DFT results

Crystal	Symmetry	Functional	Remark	Calculated DD-RSH-CAM minimum direct gap minus fundamental gap [eV]
orthorhombic CdP2 (cadmium diphosphide)	Pna21	DD-RSH-CAM with spin-orbit coupling	-	0.34
orthorhombic Si2N3H (silicon nitride imide)	Cmc21	DD-RSH-CAM	-	0.21
tetragonal ZnIn2SnP4	I-42m	DD-RSH-CAM with spin-orbit coupling	-	0.00
tetragonal Ga2GeS	I-42d	DD-RSH-CAM with spin-orbit coupling	-	0.00
gamma-In2Se3	P61	DD-RSH-CAM with spin-orbit coupling	-	0.00
ZnAlON	Pca21	DD-RSH-CAM with spin-orbit coupling	-	0.00
rhombohedral MgIn2Se2S2	R-3m	DD-RSH-CAM with spin-orbit coupling	-	0.00
monoclinic KPrSiS4	P21	DD-RSH-CAM	4f levels left out	0.06
KAlO2	Fd-3m	DD-RSH-CAM	-	0.00
rhombohedral InGeSe	R-3m	DD-RSH-CAM with spin-orbit coupling	-	0.00
triclinic GaSe2	P-1	DD-RSH-CAM with spin-orbit coupling	-	0.02
monoclinic GaAl2N3	Cm	DD-RSH-CAM with spin-orbit coupling	-	0.00